Calculated properties

r²SCAN gives Nb₆TcBi (No. 200) a theoretical density of 9.85 g/cm3, a cohesive energy per atom of 5.95 eV atom⁻¹ and a total density of states (TDOS) at E_F of 0.584 per eV per atom.
r2SCAN+U gives BaNi2SiO6 (P-1) (remark: the magnetic order is undecided) a magnetic moment of 0.15 μB per atom.
r2SCAN+rVV10 gives Hf₃P₄ (No. 38) a theoretical density of 8.96 g/cm3, a formation energy with respect to competing phases of 63 meV/atom, a cohesive energy per atom of 6.11 eV atom⁻¹ and a total density of states (TDOS) at E_F of 0.18 per eV per atom.
r²SCAN gives L21 Mn₂TiAl a theoretical density of 5.72 g/cm3, a formation energy with respect to competing phases of -6 meV/atom, a cohesive energy per atom of 3.98 eV atom⁻¹ and a total density of states (TDOS) at E_F of 0.47 per eV per atom.
r2SCAN+rVV10 predicts that HfO(NO3)2 (P-1) has a magnetic moment of 0.00 μB per atom.
r2SCAN+U predicts that Mg₂CoSe₃ (No. 36) has a largest local moment of 2.55 μ_B, a magnetization of 0.00 T and an energy change from FM to the most stable non-FM ordering of -19 meV per magnetic atom.
r²SCAN predicts that InTi4O4 (C2/m) has an E_form of -2.45 eV atom⁻¹.
r²SCAN predicts that PrAsSe (No. 129) has a cell volume per atom of 24.7 Å^3/atom.
r²SCAN predicts that NbMo₂N₃ (No. 31) has a theoretical density of 8.75 g/cm3, a formation energy with respect to competing phases of 41 meV/atom, a cohesive energy per atom of 6.11 eV atom⁻¹ and a total density of states (TDOS) at E_F of 0.24 per eV per atom.
GGA-PBEsol predicts that Lu4FeCo3C4 (P-4m2) has a theoretical density of 9.88 g/cm3, a formation energy with respect to competing phases of 15 meV/atom and a total density of states (TDOS) at E_F of 0.62 per eV per atom.
r2SCAN+rVV10 predicts that ZrV₂S₅ (No. 2) has a cell volume per atom of 19.1 Å^3/atom.
r2SCAN+rVV10 gives Ag₂Zn₃SiAs₄ (No. 2) a theoretical density of 5.99 g/cm3, a cohesive energy per atom of 2.95 eV atom⁻¹ and a total density of states (TDOS) at E_F of 0.298 per eV per atom.
r²SCAN gives Ga₂HfO₅ (No. 55) a theoretical band gap of 4.33 eV.
r2SCAN+U predicts that BaPbCr₂O₅ (No. 11) has a magnetic moment of 0.00 μB per atom.
r2SCAN+rVV10 predicts that ZnBe₂Se₃ (No. 5) has a magnetic moment of 0.00 μB per atom.
r²SCAN gives Li₃WO₄(OH) (No. 9) a modulus of elasticity in shear of 56 GPa and a Young's modulus E of 136 GPa.
r2SCAN+U+rVV10 predicts that NiSc₂SbO₆ (No. 148) has an E_form of -2.65 eV atom⁻¹.
r2SCAN+rVV10 predicts that ZnRh2SnO6 (C2/m) has a magnetic moment of 0.00 μB per atom.
r²SCAN predicts that LaCmAu2 (Pbcm) has an E_form of -0.86 eV atom⁻¹.
r²SCAN gives Sr₃Sc₃Sb₄ (No. 83) a largest local moment of 0.50 μ_B, a magnetization of 0.00 T and an energy change from FM to the most stable non-FM ordering of -65 meV per magnetic atom.
Experimentally, NiS (millerite, R3m) has a formation enthalpy of -82 kJ/mol, or -0.425 eV/atom (298.15 K). r2SCAN+rVV10 gives NiS (Pmma) an E_form of -0.28 eV atom⁻¹.
r2SCAN+rVV10 gives Zn₃CoTe₅ (No. 6) an E_form of -0.37 eV atom⁻¹.
In experiments on MnO2 (P42/mnm), the density is 5.026 g/cm³ (rutile). r2SCAN+U predicts that beta-MnO₂ (No. 136) has a theoretical density of 5.21 g/cm3.
r²SCAN gives ScWCu₂C (No. 12) a magnetic moment of 0.00 μB per atom.